Calculated properties

r²SCAN gives Zr4MoIn3 (P4/mmm) a mean Bader basin volume (Zr) of 17.5 Å³, a mean Bader basin volume (Mo) of 22.4 Å³ and a mean Bader basin volume (In) of 26.4 Å³.
r²SCAN+rVV10 predicts that C24H46Cl2P2Pd (P-1) has a mean Bader basin volume (Pd) of 20.2 Å³, a mean Bader basin volume (C) of 8.6 Å³, a mean Bader basin volume (P) of 9.9 Å³, a mean Bader basin volume (H) of 6.7 Å³ and a mean Bader basin volume (Cl) of 31.7 Å³.
r²SCAN predicts that Cr4Mn5Al (P4/mmm) has a mean Bader basin volume (Cr) of 13.7 Å³, a mean Bader basin volume (Mn) of 14.7 Å³ and a mean Bader basin volume (Al) of 13.5 Å³.
r²SCAN+rVV10 predicts that C14H8ClCrHgNO3 (P21) has a mean Bader basin volume (N) of 14.3 Å³, a mean Bader basin volume (H) of 6.3 Å³, a mean Bader basin volume (Cr) of 8.9 Å³, a mean Bader basin volume (Hg) of 27.0 Å³, a mean Bader basin volume (C) of 10.3 Å³ and a mean Bader basin volume (O) of 19.5 Å³.
r²SCAN predicts that Ti3Ir3Al2 (R3m) has a mean Bader basin volume (Ti) of 10.0 Å³, a mean Bader basin volume (Ir) of 24.8 Å³ and a mean Bader basin volume (Al) of 6.2 Å³.
r²SCAN predicts that La2PdGe (P21/m) has a mean Bader basin volume (La) of 24.4 Å³, a mean Bader basin volume (Pd) of 28.6 Å³ and a mean Bader basin volume (Ge) of 30.7 Å³.
r²SCAN gives Ba10Cu5O17 (P-1) a mean Bader basin volume (Ba) of 23.5 Å³, a mean Bader basin volume (Cu) of 10.5 Å³ and a mean Bader basin volume (O) of 13.8 Å³.
r²SCAN predicts that ScSn2 (Cmmm) has a mean Bader basin volume (Sc) of 13.0 Å³ and a mean Bader basin volume (Sn) of 29.1 Å³.
r²SCAN+rVV10 predicts that Rb2CeAg2Se4 (C2/m) has a mean Bader basin volume (Rb) of 27.8 Å³, a mean Bader basin volume (Ag) of 20.4 Å³, a mean Bader basin volume (Ce) of 19.5 Å³ and a mean Bader basin volume (Se) of 34.0 Å³.
r²SCAN gives La2FePtN (P4/mmm) a mean Bader basin volume (La) of 20.9 Å³, a mean Bader basin volume (Fe) of 16.1 Å³, a mean Bader basin volume (Pt) of 30.7 Å³ and a mean Bader basin volume (N) of 12.5 Å³.
r²SCAN gives CaCoRhAs2 (I-4m2) a mean Bader basin volume (Ca) of 13.5 Å³, a mean Bader basin volume (Co) of 13.3 Å³, a mean Bader basin volume (Rh) of 18.8 Å³ and a mean Bader basin volume (As) of 20.7 Å³.
r²SCAN predicts that terbium scandate (TbScO3) (Pnma) has a mean Bader basin volume (Tb) of 13.8 Å³, a mean Bader basin volume (Sc) of 8.1 Å³ and a mean Bader basin volume (O) of 13.2 Å³.